First-principles data

Crystal	Space group	System	Method	Remark	Result
Mo3CrAl2C2	P3m1	+6.75% shear strain between [1-100] and [11-20]	r2SCAN	-	theoretical electronic band gap 0.00 eV
strontium tin nickel fluoride SrSn2NiF8	P2/m, monoclinic	-	MACE-MPA-0 (machine-learned potential)	without LO-TO splitting	top zone-centre optical mode 382 1/cm
L12 Pt3Sn	Pm-3m, cubic	under uniaxial strain of -2% in the [111] direction	r2SCAN-L	-	density of states N(E) averaged over approximately E_F ± 0.2 eV 0.305 states/eV per atom; mean carrier speed at the Fermi energy 2.913 10⁵ m/s; E_strained − E_unstrained 3.948 meV atom⁻¹; stress along the uniaxial loading direction (positive for tension) -3.787 GPa
Al1 As4 In5 Sb2	P3m1, trigonal	-	PBEsol	-	ΔE_f -0.15 eV/atom